Computed values

At the PBEsol level, SnSiGeSe6 [C2] shows an energy of mixing from SnGe2Se6 and SnSi2Se6 in the C2/c structure of -1.062 meV/atom.